Computed values

Q: What does HSE06 hybrid DFT give for AlB2N3 (R32, No. 155) (external pressure of 0.5 GPa)?
A: The calculated band gap is 3.40 eV.

Task: estimate the GGA-PBE result for IrCo4Al7 (Pmmm, No. 47).
Answer: enthalpy of formation -0.34 eV per atom

Q: What does r2SCAN meta-GGA give for ordered Ta0.5Nb0.5P (Imm2, No. 44) ((010) biaxial strain, ε = +1.2%)?
A: The strain-induced change in total energy is 4.413 meV/atom and the half-trace of the in-plane stress tensor (compression negative) is 3.974 GPa.

Q: What does GGA-PBE give for WC-type tungsten mononitride ((0001) plane strained biaxially by +3%, remaining dimensions unchanged) (remark: doubtful: the k-mesh, or the interpolation on it, may be too coarse)?
A: The DOS within ~0.2 eV of E_F is 0.551 states/eV per atom.